According to ωB97X-D3(BJ), gaseous Ni(PH3)⁻ (doublet, anion of: (phosphine)nickel) has a Ni-P distance of 2.707 Å. According to ωB97X-D3(BJ), gaseous Ni(PMe3) (name: (trimethylphosphine)nickel) (remark: a ground state's spin is unsure) has a Ni-P distance of 2.027 Å.